compound  symmetry  system  method  volume [Å³ per atom]
MoTiSe4  P-6m2  at 6 GPa  vdW-DF  21.1